Calculated properties

compound  system  method  remark  result
α-cristobalite SiO2 (101) with silanol number α_OH = 4.9 nm⁻² (single silanols)  O atom (in C6H15O6Si; bonded to C and Si; accepting an H bond from O; one of 3 alike) of the adsorbed product of the step O-Si(OEt)3* + O3 → O-Si(OEt)2(OCHMe-OOOH)* (earlier: Si(OEt)4 binds at O-H and loses OEt as EtOH), surface concentration Γ = 0.61 nm⁻²  r²SCAN+rVV10  the product may have lower forms  bond length O-C 1.45 Å; bond length O-Si 1.62 Å; hydrogen-bond length from H to its acceptor (accepted from O) 1.82 Å; height above the adsorbate-free surface's top heavy atom 1.4 Å
bare Ge(100), with buckled dimers (p(2×2))  O atom (bonded to C; one of 2 alike) of intact adsorbed CoCp(CO)2, coverage 0.78 per nm²  r²SCAN+rVV10  -  bond length O-C 1.14 Å; height above the adsorbate-free surface's top heavy atom 2.6 Å